{"formula": "HgRu(SO4)2", "sg": "P-1, no. 2", "xc": "DFT-r2SCAN", "sizes of spin moments (with spin-orbit coupling, Hg) [μB]": 0.32, "sizes of spin moments (with spin-orbit coupling, Ru) [μB]": 0.68}
{"formula": "La4AgAu3", "sg": "Pmm2, no. 25", "xc": "DFT-r2SCAN", "field gradient Vzz (Ag) [×10²¹ V/m²]": 7.50, "field gradient's asymmetry (Ag)": 0.16}
{"formula": "SrRh6Sb3As", "sg": "P-6m2", "xc": "DFT-r2SCAN", "elastic constant (C11) [GPa]": 243, "elastic constant (C12) [GPa]": 116, "elastic constant (C13) [GPa]": 125, "elastic constant (C33) [GPa]": 227, "elastic constant (C44) [GPa]": 69.2}
{"formula": "Zr3Co2AuAl3", "sg": "P-62m, no. 189", "xc": "DFT-r2SCAN", "largest spin moment within a sphere [μB]": 1.27, "mean spin splitting in the top 1 eV of filled states [eV]": 0.013, "mean spin splitting in the bottom 1 eV of empty states [eV]": 0.013, "largest spin polarisation of a current [%]": 0.0, "best other order less best altermagnet [meV per magnetic atom]": 28}
{"formula": "Cs2NaLuI6", "sg": "Fm-3m, no. 225", "xc": "r2SCAN+rVV10", "electron density of states mass [m_e]": 3.4, "effective density of conduction states at 300 K [per cm³]": 1.6e+20, "distance to the next conduction band [eV]": 0.00, "hole mass [m_e]": 1.3, "hole density of states mass [m_e]": 5.1, "effective density of valence states at 300 K [per cm³]": 2.9e+20}
{"formula": "Rh3Pt2Cu", "sg": "C2/m, no. 12", "xc": "DFT-r2SCAN", "net magnetic moment [μB per atom]": 0.4}
{"formula": "Sc2Pt3CuSi4", "sg": "P-4m2, no. 115", "xc": "DFT-r2SCAN", "unscreened plasma energy of free electrons [eV]": 4.75, "least unscreened plasma energy over polarisations [eV]": 4.63, "lowest plasmon [eV]": 19.53, "sunlight absorbed by an opaque piece [%]": 44, "daylight through a 10 nm film [%]": 36, "width of hyperbolic range [eV]": 0.00}
{"formula": "NpS2", "sg": "Fm-3m", "xc": "DFT-r2SCAN", "nearest neighbours (Np–S) [Å]": 2.81}